Simulation summary

* SrAl2Si2 [P-3m1], Zn incorporated on the Al sublattice (Zn_Al), 1 in 12: PET-OMAD-S (machine-learned potential) substitutional energy 0.43 eV
* Cu2HgSiSe4 [I-4], In incorporated on the Si sublattice (In_Si), 1 in 4: r2SCAN (remark: doubtful: it includes the strain energy of another functional's geometry) substitutional energy -0.29 eV